r²SCAN+D4 gives silver mercuric iodide (Ag2HgI4) (#111) a density ρ of 5.87 g cm⁻³ and an E_hull (compound itself excluded from the hull) of 2 meV per atom. As measured, Ag2HgI4 (α (tetragonal)) has a density of 6.02 g/cm³.
r²SCAN+U predicts that NaMnO2 (P21/c) has a bulk modulus B_0 of 74 GPa.
DFT (PBE) predicts that Rh2Pt6B (#225) has a density ρ of 17.45 g cm⁻³, an E_hull (compound itself excluded from the hull) of 86 meV per atom, an E_coh of 5.67 eV atom⁻¹ and a density of states at the Fermi energy of 1.61 per eV per atom.
DFT (PBE) gives YHfSbO6 (P-31c) a theoretical E_g (direct) of 3.44 eV.